compound  space group  method  result
NH4PbCl3  Pnma  HSE06  calculated minimum direct band gap 4.38 eV
RhSbSe  P2_13  HSE06  calculated minimum direct band gap 1.54 eV; calculated E_g^SOC 1.16 eV
C5H3O5N3  Pna2_1  HSE06  calculated minimum direct band gap 3.52 eV
Zn2Te3O8  C2/c  HSE06  calculated minimum direct band gap 4.83 eV; theoretical density 5.41 g/cm³; ΔE vs. competing phases -11 meV per atom